First-principles data

cubic CsF(100)/cubic SrTiO<sub>3</sub>(100) heterointerface; r2SCAN+rVV10 with HSE06 band edges; valence-band edge of CsF above that of SrTiO<sub>3</sub> -1.85 eV; conduction-band edge of CsF above that of SrTiO<sub>3</sub> 2.16 eV
Fm-3m RbCl(110) on C2/m Lu2Si2O7(010); r2SCAN+rVV10 with HSE06 band edges; valence-band edge of RbCl above that of Lu<sub>2</sub>Si<sub>2</sub>O<sub>7</sub> -0.662 eV; conduction-band edge of RbCl above that of Lu<sub>2</sub>Si<sub>2</sub>O<sub>7</sub> -1.09 eV
cubic ScPtSb(110)/monoclinic HgCdO<sub>2</sub>(100) heterointerface; r2SCAN+rVV10 with HSE06 band edges; valence-band edge of ScPtSb above that of HgCdO<sub>2</sub> 1.91 eV; conduction-band edge of ScPtSb above that of HgCdO<sub>2</sub> 0.832 eV
I4/mcm RbN3(001) on I-42d CuGaS2(110), fit 2; r2SCAN+rVV10 with HSE06 band edges; valence-band edge of RbN<sub>3</sub> above that of CuGaS<sub>2</sub> -1.47 eV; conduction-band edge of RbN<sub>3</sub> above that of CuGaS<sub>2</sub> 1.90 eV
cubic CdS(110)/monoclinic Ga<sub>4</sub>GeO<sub>8</sub>(001) heterointerface; r2SCAN+rVV10 with HSE06 band edges; valence-band edge of CdS above that of Ga<sub>4</sub>GeO<sub>8</sub> 2.30 eV; conduction-band edge of CdS above that of Ga<sub>4</sub>GeO<sub>8</sub> 0.165 eV
orthorhombic SiS<sub>2</sub>(110)/tetragonal SrMoO<sub>4</sub>(001) heterointerface, lattice match 2; r2SCAN+rVV10 with HSE06 band edges; valence-band edge of SiS<sub>2</sub> above that of SrMoO<sub>4</sub> 0.907 eV; conduction-band edge of SiS<sub>2</sub> above that of SrMoO<sub>4</sub> -0.399 eV
orthorhombic P<sub>2</sub>O<sub>5</sub>(100)/cubic CdSe(110) heterointerface; r2SCAN+rVV10 with HSE06 band edges; valence-band edge of P<sub>2</sub>O<sub>5</sub> above that of CdSe -4.90 eV; conduction-band edge of P<sub>2</sub>O<sub>5</sub> above that of CdSe 1.32 eV
SiC(110) (F-43m)/trigonal CaZn<sub>2</sub>As<sub>2</sub>(10-11) heterointerface; r2SCAN+rVV10 with HSE06 band edges; valence-band edge of SiC above that of CaZn<sub>2</sub>As<sub>2</sub> -1.14 eV; conduction-band edge of SiC above that of CaZn<sub>2</sub>As<sub>2</sub> -0.132 eV
tetragonal HgCdTe<sub>2</sub>(001) [zincblende (100)]/tetragonal Ca<sub>4</sub>As<sub>2</sub>O(001) heterointerface; r2SCAN+rVV10 with HSE06 band edges; valence-band edge of HgCdTe<sub>2</sub> above that of Ca<sub>4</sub>As<sub>2</sub>O 0.219 eV; conduction-band edge of HgCdTe<sub>2</sub> above that of Ca<sub>4</sub>As<sub>2</sub>O -1.21 eV
cubic GaSb(100)/tetragonal Bi<sub>2</sub>OS<sub>2</sub>(001) heterointerface; r2SCAN+rVV10 with HSE06 band edges; valence-band edge of GaSb above that of Bi<sub>2</sub>OS<sub>2</sub> 1.47 eV; conduction-band edge of GaSb above that of Bi<sub>2</sub>OS<sub>2</sub> 1.15 eV
tetragonal SnF<sub>4</sub>(001)/orthorhombic CsPbBr<sub>3</sub>(010) heterointerface; r2SCAN+rVV10 with HSE06 band edges; valence-band edge of SnF<sub>4</sub> above that of CsPbBr<sub>3</sub> -5.53 eV; conduction-band edge of SnF<sub>4</sub> above that of CsPbBr<sub>3</sub> -1.65 eV
Ia-3 Sc2O3(100) on P21 HfZrO4(001) [ferroelectric hafnia (100)]; r2SCAN+rVV10 with HSE06 band edges; valence-band edge of Sc<sub>2</sub>O<sub>3</sub> above that of HfZrO<sub>4</sub> 0.444 eV; conduction-band edge of Sc<sub>2</sub>O<sub>3</sub> above that of HfZrO<sub>4</sub> 0.410 eV
F-43m CdTe(110) on P63mc BeO(11-20); r2SCAN+rVV10 with HSE06 band edges; valence-band edge of CdTe above that of BeO 3.06 eV; conduction-band edge of CdTe above that of BeO -5.25 eV
orthorhombic BaCu<sub>2</sub>Se<sub>2</sub>(001)/hexagonal CaIn<sub>2</sub>P<sub>2</sub>(10-12) heterointerface; r2SCAN+rVV10 with HSE06 band edges; valence-band edge of BaCu<sub>2</sub>Se<sub>2</sub> above that of CaIn<sub>2</sub>P<sub>2</sub> -0.621 eV; conduction-band edge of BaCu<sub>2</sub>Se<sub>2</sub> above that of CaIn<sub>2</sub>P<sub>2</sub> -0.0722 eV
Ia-3 Ho2O3(100) on P-421m AgYTe2(001); r2SCAN+rVV10 with HSE06 band edges (remark: 4f levels left out); valence-band edge of Ho<sub>2</sub>O<sub>3</sub> above that of AgYTe<sub>2</sub> -2.87 eV; conduction-band edge of Ho<sub>2</sub>O<sub>3</sub> above that of AgYTe<sub>2</sub> 1.23 eV
cubic YN(100)/SiO<sub>2</sub>(001) (I-42d) heterointerface; r2SCAN+rVV10 with HSE06 band edges; valence-band edge of YN above that of SiO<sub>2</sub> 3.35 eV; conduction-band edge of YN above that of SiO<sub>2</sub> -3.42 eV